Calculated properties

rev-vdW-DF2 predicts that splitting of Mo(C6H6)2* into co-products Mo(C6H6)* and C6H6* on the (321) face of molybdenum (remark: this method puts whole depositions too far uphill; an adsorbate's ring lies on the surface, and has nearly left its metal) has a Δ_rE for separately adsorbed species of -0.72 eV.
r2SCAN+rVV10 predicts that the etch step (*Si)2SiI2 → the surface without it + SiI2(g) (SiI2 leaving; once the site has reacted with 1 HI) on Si(100)-(2×1), with one H on each dimer atom (1.18 nm² cell) (remark: this method missed its lab check on desorption) has a reaction energy ΔE with the products at infinite separation of 3.14 eV.
rev-vdW-DF2 gives the reaction SiF4* → SiF3* + F* on Si-terminated PtSi(011) (axes b < a < c) precovered with 10.1 Si per nm² (slab cell with a surface area of 1.58 nm²) (remark: not checked against measurements) a Δ_rE for separately adsorbed species of -0.71 eV.
r2SCAN+rVV10//rev-vdW-DF2 gives the elementary step Ru(C2H5)F4* + H* → RuF4* + C2H6* on Al/Ru-terminated RuAl(110) (remark: this method puts whole depositions too far uphill; the energy of spin polarization is rev-vdW-DF2's; the slab's lower magnetic state isn't used) a Δ_rE for separately adsorbed species of -0.04 eV.
optB88-vdW//rev-vdW-DF2 gives the reaction Pt(CH3)3(Cp)* + O* → Pt(cyclo[CCHCHCHCH])(CH3)3* + OH* on Pt(111) (remark: this method puts whole depositions too far uphill; an adsorbate's ring lies on the surface, and has nearly left its metal; a pose with a barely broken bond is lower) a Δ_rE for separately adsorbed species of -1.50 eV.
r2SCAN+rVV10//rev-vdW-DF2 predicts that Mo(NH3)(PF3)3* → Mo(NH3)(PF3)2* + PF3* on the Mo/N-terminated β-Mo2N(001) surface (remark: this method puts whole depositions too far uphill) has a Δ_rE for separately adsorbed species of -0.44 eV.
r2SCAN+rVV10//rev-vdW-DF2 gives the surface reaction CHCHCH_ads → C2H2_ads + CH_ads at the Co/Si-terminated (110) surface of CoSi2 (remark: not checked against measurements) a Δ_rE for separately adsorbed species of 0.64 eV.
HSE06-D3(BJ)//r2SCAN+rVV10 predicts that the reaction SiH2Cl2(g) → SiH2Cl* + Cl* (dissociative adsorption; SiH2Cl goes to the Al rest atom and Cl to the Al adatom) at an adatom and the nearest rest atom (bare Al and bare Al) on bare AlN(0001) with a (2×2) Al adatom reconstruction (A_cell = 1.00 nm²) (remark: not checked against measurements) has an E_product − E_separated reactants at the lowest-energy site found of -2.87 eV.
r2SCAN+rVV10 predicts that the reaction Zn-O + H2O → Zn-OH + H-O of one molecule with one Zn-O bond in vitreous ZnSnO3 (attack on Zn in one ZnO4 unit, breaking a representative 2.06 Å bond to O with 3 Zn and 1 Sn neighbors at 86°, 109° and 118° to that bond) (remark: this method missed its lab check on reaction energies; a learned potential made the glass; other bonds change too; the search is unsure in glasses with a metal) has a reaction energy relative to the gas-phase molecule and the pristine glass (negative = exothermic) of 0.58 eV.
RPBE//rev-vdW-DF2 predicts that the Al(CH3)ClI* → Al(CH3)Cl* + I* step on a η2-CuAl(001) slab with Al/Cu termination, Miller indices referred to axes b < c < a (remark: this method puts whole depositions too far uphill) has a Δ_rE for separately adsorbed species of 0.08 eV.
RPBE//r2SCAN+rVV10 gives the reaction O-Al(iBu)2* + H → O-Al(iBu)* + isobutane (ligand's removal by a hydrogen atom; following O-H* + Al(iBu)3 → O-Al(iBu)2* + isobutane; the grafted Al is bonded to one O and one OH of the surface) on (101) face of α-cristobalite (SiO2) bearing 4.9 single silanols (≡Si–OH) per square nanometre (A_cell = 1.63 nm²) (remark: not checked against measurements) an energy of the separated products relative to the separated reactants of -1.58 eV, a reaction energy ΔE from non-interacting reactants to adsorbed products, desorption not included of -1.39 eV and an energy cost of releasing the product molecule from the surface into the gas phase of -0.19 eV.
r2SCAN+rVV10//rev-vdW-DF2 gives SiH3CH3(ads) → CH3(ads) + SiH3(ads) on Si-terminated MoSi2(112) (tetragonal phase) precovered with 1.8×10¹⁴ C6H6 per cm² (slab cell with a surface area of 1.65 nm²) (remark: not checked against measurements; an adsorbed state may be short-lived) a Δ_rE for separately adsorbed species of -0.59 eV.
optB88-vdW//rev-vdW-DF2 gives the reaction CH3CH(CH2)NH2* → CH2CH(CH2)NH2* + H* on Al-terminated NiAl(100) (remark: not checked against measurements) a Δ_rE for separately adsorbed species of -0.43 eV.
r2SCAN+rVV10 gives the reaction La-O + HBr → La-Br + H-O of one molecule with one La-O bond in vitreous La2O3 (lowest among the bonds of this kind examined) (remark: this method missed its lab check on reaction energies; a learned potential made the glass; the search is unsure in glasses with a metal; the attacked bond doesn't fully break) a reaction energy relative to the gas-phase molecule and the pristine glass (negative = exothermic) of -2.87 eV.
ωB97M-V//r2SCAN+rVV10 gives the reaction O-H* + TiCl4 → O-TiCl3* + HCl (first ligand exchange) on hydroxylated bixbyite Y2O3(111), with 3.1 bridging OH per nm² (1.94 nm² cell) (remark: not checked against measurements; other bonds change too) an overall reaction energy, from separated reactants to separated products of -2.18 eV and an E_des (product) of 0.28 eV.
rev-vdW-DF2 on r2SCAN+rVV10 geometries gives the reaction Al-O + NH3 → Al-NH2 + H-O of one molecule with one Al-O bond in vitreous LaAlO3 (one site chosen for a low-lying TS, bond length 1.78 Å, attacked Al neighbors: 4 O, leaving O neighbors: 2 Al + 2 La, angles to the bond: 99°, 109°, 136°) (remark: the same calculation in r2SCAN+rVV10 missed its lab check on reaction energies; a learned potential made the glass; other bonds change too; the search is unsure in glasses with a metal; includes a lasting rearrangement of the glass) a reaction energy relative to the gas-phase molecule and the pristine glass (negative = exothermic) of 0.48 eV.
rev-vdW-DF2 gives MoBr4* + SiCl3* → MoBr3* + SiBrCl3* on Mo5Si3(110) (Si termination) (remark: this method puts whole depositions too far uphill) a Δ_rE for separately adsorbed species of -0.40 eV.
rev-vdW-DF2 gives the elementary step *Si3H8 → *SiH3SiH2SiH2 + *H on Si-terminated C54-TiSi2(111) in the presence of 4.4 preadsorbed CH3CH(CH3)O per nm² (slab cell with a surface area of 1.36 nm²) (remark: not checked against measurements; the surface itself rearranges; the layer rearranges into a lower form than its reference; an adsorbed state may be short-lived; it may split as it lands; the layer rearranges into a higher form than its reference, and a lower one may exist; the layer has a lower arrangement that the search missed; the search may have missed a lower arrangement of the layer) a Δ_rE for separately adsorbed species of 0.32 eV.
RPBE//rev-vdW-DF2 gives the reaction AlH(CH3)2* → Al(CH3)2* + H* on Al-terminated Al3Ta(110) precovered with 17.9 Ta per nm² (1.4 nm² cell) (remark: this method puts whole depositions too far uphill; it may split as it lands) a Δ_rE for separately adsorbed species of -0.56 eV.
HSE06-D3(BJ)//r2SCAN+rVV10 predicts that the reaction SiH3* → SiH2* + H* (decomposition of an adsorbed fragment; the group's H moves to a surface Si atom that is three or more bonds from its site) at the two atoms of one dimer (Si-SiH3 and Si-H) on otherwise clean Si(001)-2×1, with one Ge atom just under the site (2.36 nm² cell) (remark: not checked against measurements; a bare dimer is flat rather than buckled in some state) has a net energy change on reaction, ΔE of 0.61 eV and a ΔE_rxn, product at the best site found of -0.89 eV.
HSE06-D3(BJ)//r2SCAN+rVV10 predicts that the etch step (*As)2(*AsH)GaF → the surface without it + GaF(g) (GaF leaving; once the site has reacted with 1 HF) on bare (110)-oriented GaAs substrate (A_cell = 1.35 nm²) (remark: not checked against measurements; it's only for a move to another site) has a reaction energy to the adsorbed products, before desorption of 1.73 eV.
optB88-vdW//rev-vdW-DF2 predicts that CH2NH2(ads) → CH2(ads) + NH2(ads) on Ni2Al3(10-11) with Al termination (remark: not checked against measurements) has a Δ_rE for separately adsorbed species of -1.16 eV.
r2SCAN+rVV10 gives the reaction SiH2CH3* + H* → SiH2* + CH4(g) (elimination from an adsorbed fragment; the group's CH3 leaves with the other site's H) at neighbouring atoms of two dimers in one row (Ge-SiH2CH3 and Ge-H) on otherwise H-terminated Ge(001)-(2×1) (in-plane supercell area 2.56 nm²) (remark: not checked against measurements) an energy of reaction to the separated products, best of the sites examined of 0.85 eV.
optB88-vdW//rev-vdW-DF2 gives CHCHCHCHC(ads) → CCHCHCHC(ads) + H(ads) on Al/Cu-terminated θ-CuAl2(101) (remark: not checked against measurements) a Δ_rE for separately adsorbed species of 0.40 eV.